Formula  Symmetry  Theory  Electron mean free path λ at 300 K (r2SCAN) [nm]
antiperovskite InLu3N  -  phonons alone in r2SCAN, at 300 K  9.9
Pt2SrNaH6  P4/mmm  phonons alone in r2SCAN, at 300 K  14.8
Al2RhRu  Fm-3m  phonons alone in r2SCAN, at 300 K  41.8
Al3BaSi  I4mm  phonons alone in r2SCAN, at 300 K  8.4
Ca2NaN  P-3m1  phonons alone in r2SCAN, at 300 K  35.8
RhSrH3  Pm-3m  phonons alone in r2SCAN, at 300 K  60.3
GaNbGe  Cmcm  phonons alone in r2SCAN, at 300 K  12.5
AcSi3  P63/mmc  phonons alone in r2SCAN, at 300 K  5.8
Ru2GaAl2  I4mm  phonons alone in r2SCAN, at 300 K  17.9
Ti2Th3N6  I4/mmm  phonons alone in r2SCAN, at 300 K  2.8
Sc6N2H7  P-31m  phonons alone in r2SCAN, at 300 K  7.1
Hg4Ni  Im-3m  phonons alone in r2SCAN, at 300 K  18.2
Ti5Na2C3O4  R-3m  phonons alone in r2SCAN, at 300 K  9.5
PtRhMg2  Fm-3m  phonons alone in r2SCAN, at 300 K  32.7
Li6Sb  R-3m  phonons alone in r2SCAN, at 300 K  11.3
Pt2AgIn  I4/mmm  phonons alone in r2SCAN, at 300 K  29.6